the aqueous cleavage of the Si-O bond of Si(OH)3-OC(O)CH3 (a cluster model of deposited SiO2) by water (helped by H3PO4), 3 further explicit waters, etchant at 1 mol/L, associative path by ωB97M-V/SMD//B3LYP-D4 (remark: this method missed its lab check) => Gibbs energy of activation at 25 °C taken as the largest increase from the reactants or any preceding minimum 51.7 kJ/mol, base-10 logarithm of the per-bond Eyring rate in s⁻¹ at 25 °C and an etchant concentration of 1 mol L⁻¹ 3.7, Eyring log(k_2/M⁻¹ s⁻¹) per bond at 25 °C and infinite dilution 3.7
the aqueous cleavage of the Si-O bond of Si(OH)3-OH by water, no further explicit waters, etchant at 1 mol/L, associative path by ωB97M-V/SMD//B3LYP-D4 (remark: this method missed its lab check) => Gibbs energy of activation at 25 °C taken as the largest increase from the reactants or any preceding minimum 139.6 kJ/mol, log₁₀(k_TST/s⁻¹) per bond (pure H₂O, 25 °C) -11.7
the aqueous cleavage of the Si-Ge bond of Si(OH)F2-GeH3 (a cluster model of SiGe) by F⁻, 3 further explicit waters, etchant at 1 mol/L, an alternative to the lowest path found, associative path by ωB97M-V/SMD//B3LYP-D4 (remark: this method missed its lab check; ωB97M-V's barriers for Ge and SiGe are far above those from measured etch rates) => Gibbs energy of activation at 25 °C taken as the largest increase from the reactants or any preceding minimum 53.9 kJ/mol
H₂SO₄ attack on a WO₂(OH)-OWO₂OH cluster representing WO₃ with W–O bond rupture in aqueous medium, extra explicit H2O: 3, etchant: 1 mol/L, preassociated, pathway: metal binds incoming ligand first by ωB97M-V/C-PCM//B3LYP-D4 (remark: this method missed its lab check; the metal has fewer neighbors than in many solids, so may react far more easily than its film; the metal may hold too few waters; ωB97M-V's barriers on metals are below measured ones; forms with a further bridge, which can be much lower, were left out) => Gibbs energy of activation at 25 °C taken as the largest increase from the reactants or any preceding minimum 37.3 kJ/mol, log10(k_Eyring/s⁻¹) per bond at 25 °C with 1 mol/L pre-associated etchant 6.3
aqueous-phase hydrolysis of the In-O linkage by water in the In(OH)F(H₂O)-OIn(OH)₂(H₂O) cluster representing In₂O₃, hydrolysis in pure H₂O, 3 explicit waters in addition to the reactants by PBE0-D3(BJ)/SMD//B3LYP-D4 (remark: this method missed its lab check; the metal has fewer neighbors than in many solids, so may react far more easily than its film; the metal may hold too few waters; ωB97M-V's barriers on metals are below measured ones; forms with a further bridge, which can be much lower, were left out) => Gibbs energy of activation at 25 °C taken as the largest increase from the reactants or any preceding minimum 29.4 kJ/mol, log₁₀(k_TST/s⁻¹) per bond (pure H₂O, 25 °C) 7.7
the aqueous cleavage of the Si-Si bond of SiF3-SiH3 (a cluster model of silicon) by OH⁻ with N(CH3)4⁺, 3 further explicit waters, etchant at 1 mol/L, its parts already together, an alternative to the lowest path found, associative path by ωB97M-V/C-PCM//B3LYP-D4 (remark: this method missed its lab check; rough, as a constrained structure stands in for a saddle) => Gibbs energy of activation at 25 °C taken as the largest increase from the reactants or any preceding minimum 76.7 kJ/mol
aqueous cleavage of the Si-Sb bond of SiH2(OH)-SbH2 (a cluster model of antimony-doped silicon) by OH⁻ with N(CH3)4⁺, associative mechanism, not the lowest pathway located, 3 additional explicit waters, preformed etchant complex at 1 mol/L by ωB97M-V/C-PCM//B3LYP-D4 (remark: this method missed its lab check) => Gibbs energy of activation at 25 °C taken as the largest increase from the reactants or any preceding minimum 57.9 kJ/mol
oxidation of the Ge-Ge bond in the GeH(GeH₃)(OH)-GeH₃ cluster (a model for germanium) by H₂O₂ in the presence of HF in aqueous medium, stepwise oxidation by 1 molar preassociated etchant with 3 added explicit waters by LC-ωPBE-D3(BJ)/SMD//B3LYP-D4 (remark: this method missed its lab check; ωB97M-V's barriers for Ge and SiGe are far above those from measured etch rates) => Gibbs energy of activation at 25 °C taken as the largest increase from the reactants or any preceding minimum 154.1 kJ/mol, log10(k_Eyring/s⁻¹) per bond at 25 °C with 1 mol/L pre-associated etchant -14.2
Si-N bond breaking by aqueous N(CH₃)₄⁺/OH⁻ etchant in the Si nitride model cluster Si(NH₂)₂F-N(SiH₃)₂, associative reaction path, 1 M etchant as a preformed complex, 3 added explicit waters by ωB97M-V/C-PCM//B3LYP-D4 (remark: this method missed its lab check; ωB97M-V's Si-N barriers are far below those from measured etch rates) => Gibbs energy of activation at 25 °C taken as the largest increase from the reactants or any preceding minimum 57.9 kJ/mol, log10(k_Eyring/s⁻¹) per bond at 25 °C with 1 mol/L pre-associated etchant 2.6
reaction in which H₂O₂ in water oxidizes the silicon–germanium bond of the SiGe model cluster Si(GeH₃)(OH)F-GeH₃, 3 additional explicit water molecules, 1 M etchant, stepwise oxidation by LC-ωPBE-D3(BJ)/SMD//B3LYP-D4 (remark: this method missed its lab check; ωB97M-V's barriers for Ge and SiGe are far above those from measured etch rates) => Gibbs energy of activation at 25 °C taken as the largest increase from the reactants or any preceding minimum 104.2 kJ/mol, base-10 logarithm of the per-bond Eyring rate in s⁻¹ at 25 °C and an etchant concentration of 1 mol L⁻¹ -5.5
HF attack on a Si(OH)₃-OSi(OH)₃ cluster representing SiO₂ with Si–O bond rupture in aqueous medium, etchant at 1 mol/L, no additional explicit waters, associative path by DLPNO-CCSD(T)/CBS//B3LYP-D4 plus ωB97M-V/SMD solvation (remark: this method missed its lab check) => Gibbs energy of activation at 25 °C taken as the largest increase from the reactants or any preceding minimum 102.6 kJ/mol, base-10 logarithm of the per-bond Eyring rate in s⁻¹ at 25 °C and an etchant concentration of 1 mol L⁻¹ -5.2
the aqueous cleavage of the Si-Si bond of SiF3-Si(SiH3)(GeH3)2 (a cluster model of SiGe) by OH⁻, 3 further explicit waters, etchant at 1 mol/L, associative path by PBE0-D3(BJ)/SMD//B3LYP-D4 (remark: this method missed its lab check) => Gibbs energy of activation at 25 °C taken as the largest increase from the reactants or any preceding minimum 42.9 kJ/mol, base-10 logarithm of the per-bond Eyring rate in s⁻¹ at 25 °C and an etchant concentration of 1 mol L⁻¹ 5.3
the aqueous cleavage of the Si-O bond of Si(OH)3-OSi(CH3)3 (a cluster model of a silylated oxide or low-k film) by HF with H3O⁺, 3 further explicit waters, etchant at 1 mol/L, its parts already together, associative path by PBE0-D3(BJ)/SMD//B3LYP-D4 (remark: this method missed its lab check) => Gibbs energy of activation at 25 °C taken as the largest increase from the reactants or any preceding minimum 66.5 kJ/mol, log10(k_Eyring/s⁻¹) per bond at 25 °C with 1 mol/L pre-associated etchant 1.2
H₃PO₄-assisted hydrolysis of the Si–O bond in Si(OH)₃-OGa(OH)₂(H₂O) (gallium silicate cluster model) in aqueous solution, 3 additional explicit water molecules, 1 M etchant, associative pathway, not the lowest path found by r2SCAN-D4/SMD//B3LYP-D4 (remark: this method missed its lab check; the metal has fewer neighbors than in many solids, so may react far more easily than its film; the metal may hold too few waters; forms with a further bridge, which can be much lower, were left out) => Gibbs energy of activation at 25 °C taken as the largest increase from the reactants or any preceding minimum 67.7 kJ/mol
Si(SiH₃)₃-H + HF (Si-H cleavage in water, Si cluster model), 4 extra explicit H2O, [etchant] = 1 M, direct, adduct-free alternative to the lowest pathway found by LC-ωPBE-D3(BJ)/SMD//B3LYP-D4 (remark: this method missed its lab check) => Gibbs energy of activation at 25 °C taken as the largest increase from the reactants or any preceding minimum 102.5 kJ/mol
aqueous cleavage of the Si-N bond of Si(OSi(OH)3)(OH)2-NHSiH3 (a cluster model of nitride with silica on it) by OH⁻ with N(CH3)4⁺, associative reaction path, 1 M etchant as a preformed complex, 3 added explicit waters by ωB97M-V/C-PCM//B3LYP-D4 (remark: this method missed its lab check; ωB97M-V's Si-N barriers are far below those from measured etch rates) => Gibbs energy of activation at 25 °C taken as the largest increase from the reactants or any preceding minimum 54.5 kJ/mol, log10(k_Eyring/s⁻¹) per bond at 25 °C with 1 mol/L pre-associated etchant 3.3